First-principles data

Formula, System, Theory, Remark, Result
the hcp Ru(10-10) / 6.9 C atoms per nm² / hcp Ru(10-10) junction, "listed from the bottom up, close-packed rows parallel", PBEsol + Landauer transport, the same calculation in r2SCAN missed its lab check on sharp joins of pure metals; an idealized interface, specific resistance 0.743 fΩ m²; mean electron reflection probability 51.1 %; Landauer conductance per area 0.6883 ×10¹⁵ S/m²
Σ25 (430)[001] symmetric tilt grain boundary in fcc Ir, -, PBEsol + Landauer transport, the same calculation in r2SCAN missed its lab check, specific resistance 0.403 fΩ m²; mean electron reflection probability 45.2 %; Landauer conductance per area 1.122 ×10¹⁵ S/m²
Σ73 (981)[-111] symmetric tilt grain boundary in fcc Cu, -, PBEsol + Landauer transport, the same calculation in r2SCAN missed its lab check; may include another fault beside the boundary; a lower structure may exist; may depend on the cell's size; the boundary changed form in its last relaxation, specific resistance 0.0554 fΩ m²; mean electron reflection probability 6.09 %; Landauer conductance per area 1.100 ×10¹⁵ S/m²
asymmetric 46.4° grain boundary (12 -11 5)/(16 -3 -5) (Σ29) in bcc W, -, PBEsol with spin–orbit coupling + Landauer transport, the same calculation in r2SCAN missed its lab check, specific resistance 1.71 fΩ m²; mean electron reflection probability (incident from the (12 -11 5) grain) 56.6 %; mean electron reflection probability (incident from the (16 -3 -5) grain) 58.3 %; Landauer conductance per area 0.3350 ×10¹⁵ S/m²
Σ75 (7-51)[11-2] symmetric tilt grain boundary in CsCl-type NiAl, -, r²SCAN + Landauer transport, this method missed its lab check on pure metals' clean boundaries; may depend on the cell's size, specific resistance 0.621 fΩ m²; mean electron reflection probability 39.1 %; Landauer conductance per area 0.6289 ×10¹⁵ S/m²